Calculated properties

Crystal & System & Method & Remark & Result \\
\hline
C_i near SiO2/4H-SiC on the polar (0001) and (0001̄) faces (model 3) & 1.5 Å into the 4H-SiC from interface 1, the Si face, (0001), of 4H-SiC against SiO2, bonded to 2 C + 1 Si at charge +2, bonded to 1 C + 3 Si at charge -2, Fermi level at the VBM of 4H-SiC, against graphite & HISS & one site in one model; its depth differs with its charge; not checked against measurements & formation energy (charge -1) 7.41 eV; formation energy (charge -2) 11.06 eV \\
O_i near the interfaces of the Hf0.5Zr0.5O2/SiO2/Si(001) stack & 0.9 Å into the amorphous SiO2 from interface 1, the upper (001) face of Si against SiO2, bonded to 2 Si at charge +1, bonded to 2 Si at charge -2, Fermi level at the VBM of Si, against O2 molecules & HSE & one site in one model; its rebonding leaves an atom further out short of a bond; the defect moves or rebonds away from this site; not converged with the cell's size; not checked against measurements & formation energy (charge +1) -1.23 eV; formation energy (charge 0) -1.18 eV; formation energy (charge -1) -0.43 eV \\
CH3CH2CH2 adsorbed at the Si-terminated ZrSi2(021) surface, indexed with c < a < b & - & RPBE//rev-vdW-DF2 & the same calculation in rev-vdW-DF2 missed its lab check & formation energy (against CH4(g) and H2(g)) 1.77 eV \\
Al(N(CH3)2)I adsorbed on Al/Cu-terminated η2-CuAl(001) (axes b < c < a) & - & r2SCAN+rVV10//rev-vdW-DF2 & the same calculation in rev-vdW-DF2 missed its lab check & formation energy (against Al(s), CH4(g), NH3(g), HI(g) and H2(g)) -1.26 eV \\
V_O near the a-SiO2/β-Ga2O3(010) interface & 3.1 Å into the amorphous SiO2 from interface 1, at a site bonded to 2 Si, Fermi level at the VBM of β-Ga2O3, against O2 molecules & r²SCAN & one site in one model; a nearby site is lower; a lower state of another sort isn't counted; not checked against measurements & formation energy (charge +2) 2.78 eV; formation energy (charge +1) 4.82 eV \\
interstitial O near the interface of orthorhombic Hf0.5Zr0.5O2(100) on amorphous SiO2 & 4.4 Å into the amorphous SiO2 from interface 1, bonded to 2 Si at charge 0, bonded to 2 Si at charge -2, Fermi level at the VBM of orthorhombic Hf0.5Zr0.5O2, against O2 molecules & HISS & one site in one model; the defect moves or rebonds away from this site; not converged with the cell's size; its depth differs with its charge; not checked against measurements & formation energy (charge -2) 10.05 eV \\
As on In's site near the interface of HfO2 on In-terminated InAs(001) & 0.1 Å into the amorphous HfO2 from interface 2, the lower cation-terminated (001) face of InAs against HfO2, at a site bonded to 2 As + 3 O, Fermi level at the VBM of InAs, against grey As and tetragonal In & HSE & one site in one model; includes a wider rearrangement of the stack; a hybrid's energy for a metal is a doubtful reference; not checked against measurements & formation energy (charge 0) 0.58 eV \\
O interstitial near the amorphous Al2O3/amorphous In3GaZn2O8 interface & 6.2 Å into the amorphous In3GaZn2O8 from interface 2, bonded to 1 In + 2 O at charge +2, bonded to 2 In + 1 Zn at charge -2, Fermi level at the VBM of amorphous In3GaZn2O8, against O2 molecules & HISS & one site in one model; not checked against measurements & formation energy (charge +1) -1.07 eV; formation energy (charge 0) 0.46 eV \\
oxygen vacancy near the Al2O3/Si(001) interface & 6.7 Å into the amorphous Al2O3 from interface 2, the lower (001) face of Si against Al2O3, at a site bonded to 3 Al, Fermi level at the VBM of Si, against O2 molecules & HSE & one site in one model; not checked against measurements & formation energy (charge +1) 5.41 eV; formation energy (charge 0) 6.30 eV \\
O_i in a-In-Zn-O (In:Zn = 5:1) & at a site where it rests at charge 0 as a peroxide ion, with O bonded to Zn at 1.98 Å, Zn at 2.05 Å, In at 2.22 Å, and O bonded to Zn at 2.01 Å, In at 2.42 Å, In at 2.44 Å, Fermi level at the conduction band minimum, against ½O2 & HSE06 (relaxed in HSE06) & a learned potential made the glass; not checked against measurements, and a related check on crystals missed; one site in one model; a lower form of another sort isn't counted & formation energy (charge -1) 0.70 eV \\
As vacancy near the interface of Al2O3 on As-terminated In0.5Ga0.5As(001) & 1.1 Å into the In0.5Ga0.5As from interface 1, the upper As-terminated (001) face of In0.5Ga0.5As against Al2O3, at a site bonded to 1 Al + 1 Ga + 1 In, Fermi level at the VBM of In0.5Ga0.5As, against grey As & HSE & one site in one model; not checked against measurements & formation energy (charge -1) 2.63 eV \\
SiH3 adsorbed on Si-terminated PtSi(011) (axes b < a < c) precovered with 17.7 Pt per nm² & 1.58 nm² cell & r2SCAN+rVV10//rev-vdW-DF2 & the same calculation in rev-vdW-DF2 missed its lab check on clean surfaces; a bond is so stretched that an adsorbate may be little more than its pieces & formation energy (against SiH4(g) and H2(g)) -1.92 eV; change in adsorption energy from the clean surface (positive if weaker) -0.87 eV \\